DFT results

a-In-Ga-Zn-O (In:Ga:Zn = 3:1:2) containing an H_i defect, S5 (168-atom structural model); HISS + transition-state theory with r2SCAN prefactors (remark: a learned potential made the glass; the activation energy is too high, to judge by measurements); log10(D [cm²/s]) (q = +1, T = 100 °C) -17.5; log10(D [cm²/s]) (q = +1, T = 200 °C) -14.1; log10(D [cm²/s]) (q = +1, T = 300 °C) -11.9; log10(D [cm²/s]) (q = +1, T = 400 °C) -10.3
AbA CaC-stacked van der Waals heterostructure of monolayer MoSSe (Se-Mo-S, Se side down) on monolayer MoSe2, stacking notation starts at the bottom, capitals mark anions, common in-plane lattice imposed on the layers; HSE06-D3(BJ) on r2SCAN+rVV10 geometries (remark: not checked against measurements; sensitive to the layer spacing, which this method didn't relax); energy difference ΔE with respect to the AbA BcB stacking order -1.11 meV per unit cell
bare (-111)-oriented monoclinic HfO2 surface, one impact of a neutral 5 eV O atom, incident along the normal, aimed at a point 0.1 Å from the highest Hf atom, on a line that passes 1.69 Å from O at the top and 0.10 Å from Hf 0.9 Å below the top, slab at 0 K; RPBE molecular dynamics (remark: not checked against measurements; one trajectory, not a mean); peak depth of the impinging O relative to the slab's highest atom (negative on the vacuum side) -0.60 Å; greatest recoil energy of any of the slab's atoms 1.49 eV
ferromagnetic Co(0001) slab with one Ge-for-Co substitution 4.0 Å below the surface; rev-vdW-DF2 (remark: this method missed its lab check on pure metals); E_sub (Ge from Ge(s), Co to FM Co(s)) -0.25 eV
ordered PbZr0.5Ti0.5O3 (R3m), Ti-site La; DD-RSH-CAM (remark: this charge state isn't settled); nearest-neighbor La-O distance (charge state +3) 2.21 Å; displacement of La from the lattice site in charge state +3 0.17 Å; nearest-neighbor La-O distance (charge state -1) 2.23 Å; displacement of La from the lattice site in charge state -1 0.08 Å
CH3CC adsorbate on the NiAl(110) slab with mixed Al–Ni termination and a pre-existing Al adlayer of 12.8 atoms/nm², surface cell area 0.94 nm²; rev-vdW-DF2; nearest surface Al distance from adsorbate C 2.03 Å; d_max(C-C) within the adsorbate 1.51 Å; longest C-H bond length in the adsorbate 1.11 Å
reaction CuO(cod)* → Cu(cod)* + O* on Cu(111), cod: 1,5-cyclooctadiene; harmonic transition-state theory on rev-vdW-DF2 (remark: this method missed its lab check on barriers; the saddle has no imaginary mode on a rigid slab); lg(k_fwd/s⁻¹) at 200 °C 11.4; lg(k_fwd/s⁻¹) at 300 °C 11.6; lg(k_fwd/s⁻¹) at 400 °C 11.7; lg(k_rev/s⁻¹) at 300 °C, site-normalised, unit coverages 12.9
an O vacancy near the interface of amorphous HfO2 on amorphous InGaZn4O7, 2.0 Å into the amorphous InGaZn4O7 from interface 2, at a site bonded to 1 Ga + 1 In + 2 Zn; HSE (remark: one site in one model; one charge is only metastable; the glass itself may hold the carrier; the defect moves or rebonds away from this site; includes a wider rearrangement of the stack; a lower structure may be missing; this method missed its lab check; includes rebonding); ΔQ between the relaxed geometries of charge states +2 and 0 34.0 amu^½ Å
YF3(010), reaction Y* + 3 F* + HNMe2(g) → Y vacancy + YF2(NMe2)(g) + HF(g) at a top Y atom (originally bonded to 8 F), 1.66 nm² cell; rev-vdW-DF2//r2SCAN+rVV10 (remark: r2SCAN+rVV10 missed its lab check on which materials etch); overall reaction energy, normalised to the number of atoms removed 6.93 eV
gaseous ZrF4 in the saturated vapor over solid ZrF4, framework structure, space group P42/m, 8 formula units per primitive cell; r2SCAN-D4//rev-vdW-DF2 (remark: the same calculation in rev-vdW-DF2 missed its lab check on differences between like compounds; melting and decomposition are ignored); yi at T_sat(1 Torr) 1
gaseous SnF(OH)3, name: fluorotrihydroxotin; ωB97M-V without VV10//ωB97X-D3(BJ) (remark: not checked against measurements); static isotropic electronic polarizability α_iso 7.10 Å3
interstitial F in amorphous In-Ga-Zn oxide (In:Ga:Zn = 5:1:3), at a site where it rests at charge -1 as a fluoride ion, with F bonded to In at 2.16 Å, In at 2.23 Å, Zn at 2.30 Å, Fermi level at the conduction band minimum, against ½F2; HSE06 (relaxed in HSE06) (remark: a learned potential made the glass; not checked against measurements; one site in one model); E_f (q = -1) -3.16 eV